First-principles data

InGaZnO4 (amorphous, low density, 5.24 g/cm³), O atom (bonded to 2 In and 2 Zn at 1.89 to 2.19 Å), pristine structure from quench run 8 | r2SCAN meta-GGA (remark: such values missed their lab check; a learned potential made the glass; the sign means little, as η is near 1) | ¹⁷O QCC (C_Q) 1.59 MHz | EFG asymmetry parameter η 0.94
alpha-quartz SiO2 (P3221), Sn on Si's site next to a vacancy of O, charge -1, spin 1/2, about C1 symmetry, nucleus: O with 1 Si at 1.58 Å and 1 Sn at 2.02 Å, 2.02 Å from the atom with the most spin | PBEsol on HSE06 geometries | ¹⁷O isotropic hyperfine coupling constant -29.0 MHz | A_dip(¹⁷O) (A∥ = A_iso + 2A_dip) -4.24 MHz | nuclear quadrupole coupling constant of ¹⁷O -4.24 MHz | ∫(ρ↑ − ρ↓) dV over the atom's Voronoi cell 0.029 electrons